Computed values

hydrogenated amorphous SiC with 42 atomic percent hydrogen (simulated as Si$_{40}$C$_{44}$H$_{60}$), reaction Si-Si + H2O → Si-OH + H-Si of one molecule with one Si-Si bond, at one 2.4 Å bond picked as typical, with the attacked Si bonded to 1 H, 1 C and 2 Si, and the leaving Si to 3 C and 1 Si at angles of 89°, 111° and 119° to the bond, in the product; r2SCAN+rVV10 (remark: the glass is a bond-switching model); distance between the attacked and leaving Si atoms: 3.42 Å; interatomic distance from the attacked Si center to the O of the reacting molecule: 1.66 Å; d(O_molecule–H_transferred): 2.31 Å; distance d(Si–H) between the leaving and transferred atoms: 1.49 Å